transition-state theory with Eckart tunneling on r2SCAN-D4//ωB97X-D3(BJ) run on gas-phase protolysis MoO2(acac)2 + HN(CH3)2 → MoO2(N(CH3)2)(acac) + Hacac, Hacac: acetylacetone (enol), acac: acetylacetonate (remark: the same calculation in ωB97M-V missed its lab check on rates) finished: decadic logarithm of the reaction rate constant in cm³ per molecule per second at 100 °C in the high-pressure limit = -17.4, decadic logarithm of the reaction rate constant in cm³ per molecule per second at 200 °C in the high-pressure limit = -16.9, decadic logarithm of the reaction rate constant in cm³ per molecule per second at 300 °C in the high-pressure limit = -16.6, decadic logarithm of the reaction rate constant in cm³ per molecule per second at 400 °C in the high-pressure limit = -16.4
HISS run on H interstitial in low-density amorphous InGaZnO₄ (5.53 g/cm³), 168-atom sample no. 3, Fermi level at the conduction band minimum, against ½H2 (remark: a learned potential made the glass; not checked against measurements) finished: formation energy E^f[X^q] of the lowest-energy site, q = +1 = -0.80 eV
r²SCAN run on Mo3Al (Pm-3n), C trapped at a vacancy of Mo, C next to 4 Mo and 2 Al, including the vacancy's formation, C taken from CH4 with release of H2, removed Mo referred to the pure element (remark: not checked against measurements) finished: solution energy without ZPE correction = 5.52 eV, E_sol (with ZPE) = 4.92 eV
RPBE on r2SCAN geometries run on mixed H/F-terminated Si(111) obtained by exchanging 5.2 H per nm² for F on the fully H-capped top Si atoms, one impact of a neutral 50 eV Ar atom, incident along the normal, on a line that passes 1.28 Å from F 1.6 Å above the top and 1.25 Å from Si 0.1 Å below the top, slab at 0 K, at the moment of the greatest force on the projectile (remark: not checked against measurements; one trajectory, not a mean) finished: PE vs. resting slab + distant projectile = 25.36 eV
r2SCAN ΔSCF on r2SCAN+rVV10 geometries run on bare (0001)-oriented cobalt surface, Cl atom (bonded to W, and to 2 Co of the surface; one of 3 alike) of intact adsorbed WCl5, coverage 1.19 per nm² (remark: its lab check passed, but had no case like this) finished: BE(Cl 2p3/2) relative to the Fermi edge with single-line experimental calibration = 199.05 eV
optB88-vdW//rev-vdW-DF2 run on conversion of surface-bound H₂O₂ to surface-bound OOH and one H adatom on Rh(111) with acac preadsorbed at an areal density of 1.9 nm⁻², 1.57 nm² cell, acac: acetylacetonate (remark: the same calculation in rev-vdW-DF2 missed its lab check on clean surfaces' barriers; only an estimate, as no saddle converged; a reactant or product has no intact minimum; the clean surface's value is doubtful; the clean surface's cell may differ in width; further bonds break past the saddle) finished: ΔE_a,app (covered − clean), with gas-phase reference states = -0.16 eV
HSE06 on r2SCAN+rVV10 geometries run on cerium-doped HfO₂ in the polar Pca2_1 phase, Ce on 12.5% of cation sites, (111) film at +2% biaxial strain, one quasi-random Hf28Ce4O64 cell, uniform polarization reversal with oxygen crossing the cation planes, through Pbcm finished: computed electronic band gap (at the transition state) = 3.65 eV
ωB97X-D3(BJ) run on gaseous Rh(CH2CHCH2)2Br finished: μ = 5.82 D
r2SCAN+rVV10 run on octafluorocyclobutane adsorbed on fluorinated rutile TiO2(110), with 5.2 terminal F and 5.2 bridging F per nm², coverage 0.87 per nm², intact (remark: the surface is metastable, as it has a lower form) finished: minimum non-bonding separation of adsorbate F from surface Ti = 3.65 angstrom
LAK on r2SCAN geometries run on amorphous indium gallium oxide with an atomic In:Ga ratio of 1:1, O atom (bonded to 1 In and 2 Ga; 2.90 Å from the defect) at an O vacancy with one H 3.7 Å away (charge -1; as H on metal; the missing O was bonded to 1 In and 2 Ga; the metals nearest to the vacant site are In at 1.5 Å, In at 2.0 Å, In at 2.4 Å, In at 3.3 Å and Ga at 3.3 Å) (remark: such values missed their lab check; a learned potential made the glass; it may ionize in a larger cell; metals trap two of the electrons, and in HSE06 such forms are almost never as stable as charge +1) finished: electric quadrupole coupling constant C_Q of the O-17 nucleus = 5.25 MHz
HISS run on MgO, Hg_Mg center, net spin 2 μB at charge +2 and 1 μB at charge +1 finished: total mass-weighted distortion ΔQ (+2/+1) = 1.32 amu^½ Å, maximum atomic displacement between charge states +2 and +1 = 0.16 angstrom
r²SCAN run on diffusion of the pair of substitutional Mg and a vacancy on Al sites along the coincidence interface of Al3Sc(111) with O-terminated α-quartz SiO2(0001), matched at 3:4 surface cells, rotated by 30°, SiO2 strained by 1.7% and 1.7% (remark: this method missed its lab check; an idealized interface; a lower structure may exist) finished: [10-1] migration barrier = 2.79 eV, [-12-1] migration barrier = 2.79 eV, lowest activation energy for migration along the boundary minus that in the bulk = 1.70 eV, migration barrier in the easiest direction minus the bulk's, plus the segregation energy = -1.41 eV
LAK on r2SCAN geometries run on amorphous indium zinc oxide with an atomic In:Zn ratio of 2:1, O atom (bonded to 3 In; 1.83 Å from the defect) at an O vacancy holding two H (charge +2; as one H on metal and a hydroxyl; the missing O was bonded to 4 In; nearest metals In at 1.9 Å, In at 2.0 Å, In at 2.4 Å, In at 2.6 Å and In at 3.3 Å) (remark: such values missed their lab check; a learned potential made the glass; includes a lasting rearrangement of the glass) finished: electric quadrupole coupling constant C_Q of the O-17 nucleus = 3.55 MHz
ωB97X-D3(BJ) run on gaseous MnCp(C2H4)(CO)2⁻, doublet, in loosely held pieces, anion of: dicarbonyl(cyclopentadienyl)(ethylene)manganese finished: energy of zero-point vibrations = 4.152 eV
HSE06 on r2SCAN geometries run on In-Ga-Zn oxide (amorphous, 1:4:1 metal atomic ratio), O atom (bonded to 2 In and 2 Zn; 2.97 Å from the defect) at interstitial H (charge -1; as a hydroxyl; nearest metals Ga at 2.4 Å, In at 2.4 Å, Ga at 2.5 Å, Zn at 2.6 Å and Ga at 2.7 Å) (remark: such values missed their lab check; a learned potential made the glass; metals trap two of the electrons, and in HSE06 such forms are almost never as stable as charge +1) finished: electric quadrupole coupling constant C_Q of the O-17 nucleus = 2.71 MHz
r2SCAN + T-matrix and Boltzmann transport run on InAs, W_In center, charge +1, 2 unpaired electrons, no free-carrier scattering, 1e20 defects/cm³ (remark: this method missed its lab check on dopants that give free carriers; the defect's scattering is probably a little low; leaves out scattering by the defect's spin or reorientation; the host's gap nearly or wholly closes in this functional) finished: phonon heat conductivity at a temperature of 200 K = 26.4 W m-1 K-1, phonon heat conductivity at a temperature of 400 K = 13.5 W m-1 K-1, phonon heat conductivity at a temperature of 600 K = 8.64 W m-1 K-1
r2SCAN+rVV10//rev-vdW-DF2 run on CH₂CNH adsorbed on the (010) surface of NiSi with mixed Ni/Si termination (lattice parameters b < a < c) (remark: the same calculation in rev-vdW-DF2 missed its lab check on binding energies) finished: harmonic Gibbs free energy of adsorption at 10 Pa and 200 °C = -1.81 eV, harmonic Gibbs free energy of adsorption at 10 Pa and 300 °C = -1.53 eV, harmonic Gibbs free energy of adsorption at 10 Pa and 400 °C = -1.24 eV
DD-PBE0 on HSE06 geometries run on GaP, Si_Ga-Si_Ga pair, charge +1, spin 1/2, about C2v symmetry, nucleus: Ga with 4 P at 2.34 to 2.37 Å, 3.86 Å from the atom with the most spin, mean of 2 alike (remark: the isotropic part lacks core polarization) finished: A_iso(⁶⁹Ga) = 238 MHz, axial hyperfine coupling constant b of ⁶⁹Ga (with A∥ = a + 2b) = 8.22 MHz
optB88-vdW//rev-vdW-DF2 run on dissociation of adsorbed Al(CH₃)₃ into adsorbed Al(CH₃)₂ and CH₃ on the Al/Rh-terminated RhAl(110) surface bearing 3.0 CH₂CHCH₂ per nm², 1.01 nm² cell (remark: the same calculation in rev-vdW-DF2 missed its lab check on clean surfaces' barriers; the barrier may be too high, as the path starts above the reactants' lowest state; the saddle has no imaginary mode on a rigid slab; the layer rearranges into a higher form than its reference, and a lower one may exist; the clean surface's value is doubtful) finished: ΔE_a,app (covered − clean), with gas-phase reference states = 0.95 eV
rev-vdW-DF2 with HSE06 band edges run on 3R-InSe, Agᵢ center, with the pure elements as reservoirs (remark: a lower state may be missing; not checked against measurements) finished: defect formation energy with E_F halfway between the VBM and CBM = 0.87 eV, most stable charge state with the Fermi level at midgap = 1 e
RPBE//rev-vdW-DF2 run on reaction SiHCl₃* → SiHCl₂* + Cl* on Si-terminated IrSi(011) (axes b < a < c) precovered with 5.1 F per nm², 1.57 nm² cell (remark: not checked against measurements) finished: energy change of the surface reaction, each species adsorbed on its own = 0.23 eV
HSE06 ΔSCF on r2SCAN+rVV10 geometries run on α-quartz SiO₂(10-10) (vicinal silanol density 7.6 nm⁻²), In atom (in C2H6In; bonded to 2 C, and to 2 O of the surface) of the adsorbed product of the step O-H* + InMe3 → O-InMe2* + CH4, coverage 0.76 per nm² (remark: its lab check passed, but had no case like this; its calibration, in a metal, may not carry over; the product may have lower forms) finished: binding energy E_b of the indium 3d5/2 level with respect to the vacuum level of the surface without adsorbates (calibrated to one measured line) = 450.63 eV
r²SCAN run on interstitial F in amorphous In-Ga-Zn oxide (In:Ga:Zn = 3:2:1), charge -1, as a fluoride ion, with F bonded to In at 2.16 Å, In at 2.26 Å (remark: a learned potential made the glass) finished: harmonic frequency of the defect's highest localized mode with the host clamped = 373 1/cm, Bader charge on that F atom = -0.80 e
r2SCAN molecular dynamics run on surface of amorphous HfO₂, initially bare, with 0.8 HBr per nm² added, recoil ejection of Br from the surface, kick along the outward normal to the Br atom, which has 1 Br-Hf bond to the surface and is outermost, 1.19 nm² cell at 0 K (remark: not checked against measurements; a learned potential made the glass) finished: estimated residual outward kinetic energy of Br after escape, for a recoil energy of 5.838 eV = 0.34 eV, estimated residual outward kinetic energy of Br after escape, for a recoil energy of 7.29 eV = 1.84 eV
r²SCAN run on OsAl (Pm-3m), Pt migration by the vacancy mechanism, on Os's site, paired with a vacancy of Os (remark: this method missed its lab check; an upper bound) finished: E_a for diffusion at constant c_v = 2.90 eV
r2SCAN+rVV10 run on Mo(110) with no preadsorbed species, band of the antisymmetric C-H stretch of CH3 bonded to C (mixed with the C-H stretch of CH bonded to two C and two Mo; one mode per cell) at the reacting site after the step Pt(MeCp)Me3 → Pt(MeCp)Me2* + Me*, 1.1 nm² cell (remark: not checked against measurements; other bonds also changed, which the equation doesn't show; the product may have lower forms) finished: surface-normal component of the infrared intensity per cell = 0.3 km/mol
HSE06-D3(BJ)//r2SCAN+rVV10 run on clean In₀.₅Ga₀.₅As(110) surface, etch step *Ga + *AsH2 + HF(g) → *Ga-F + AsH3(g) (HF turning AsH2 into AsH3, with its F going to Ga; once the site has reacted with 2 HF), 1.46 nm² cell (remark: not checked against measurements; other bonds change too; the alloy is an ordered stand-in) finished: ΔE_rxn (separated reactants → separated products, best site found) = 0.64 eV
r²SCAN run on amorphous gallium zinc oxide with an atomic Ga:Zn ratio of 2:1, O atom (bonded to 3 Ga; 3.66 Å from the defect) at an O vacancy holding two H (charge +2; as one H on metal and a hydroxyl; the missing O was bonded to 2 Ga and 2 Zn; nearest metals Ga at 1.9 Å, Zn at 1.9 Å, Ga at 2.4 Å, Zn at 2.5 Å and Zn at 3.3 Å) (remark: not checked against measurements; a learned potential made the glass; without the cell's charged background, about 0.2 eV higher per unit of positive charge; with the core hole its sign may differ) finished: O 1s XPS binding energy shift (initial-state approximation) referenced to the mean of all O sites in the defect-free film = -0.05 eV, ΔE_B(O 1s, initial state) with respect to the same site in the defect-free cell = 0.12 eV
r²SCAN run on In-for-Al substitution at the Σ5 (310)[001] STGB of θ-CuAl₂, substituting for Al 1.6 Å from the boundary plane, one solute atom per 0.91 nm² (remark: not checked against measurements) finished: bulk-to-segregation-site energy difference for the solute, substitutional in bulk CuAl₂ as reference (negative = exothermic segregation) = -0.14 eV
r2SCAN + T-matrix and Boltzmann transport run on C (Fd-3m, cubic), Be_C center, charge +1, 3 unpaired electrons, no free-carrier scattering, 1e20 defects/cm³ (remark: this method missed its lab check on dopants that give free carriers; leaves out scattering by the defect's spin or reorientation) finished: ⟨τ_ph-def⁻¹⟩ at 4 THz (IFC perturbation only) = 0.26 ns⁻¹, ⟨τ_ph-def⁻¹⟩ at 6 THz (IFC perturbation only) = 1.4 ns⁻¹, ⟨τ_ph-def⁻¹⟩ at 8 THz (IFC perturbation only) = 4.5 ns⁻¹, ⟨τ_ph-def⁻¹⟩ at 12 THz (IFC perturbation only) = 49 ns⁻¹, ⟨τ_ph-def⁻¹⟩ at 16 THz (IFC perturbation only) = 150 ns⁻¹, ⟨τ_ph-def⁻¹⟩ at 24 THz (IFC perturbation only) = 110 ns⁻¹
HSE06 ΔSCF on r2SCAN geometries run on rutile GeO₂, Al_Ge-As_Ge pair, charge 0, atom: O with 1 As at 1.80 Å, 1 Al at 1.91 Å and 1 Ge at 1.93 Å, 1.8 Å from the defect (remark: such values missed their lab check) finished: O 1s BE shift vs. pristine crystal = 0.11 eV
RPBE//rev-vdW-DF2 run on the reaction CH3CH2OH* → CH2CH2OH* + H* on Ru(0001) precovered with 9.8 CO per nm², 1.02 nm² cell (remark: not checked against measurements) finished: energy change of the surface reaction, each species adsorbed on its own = 0.76 eV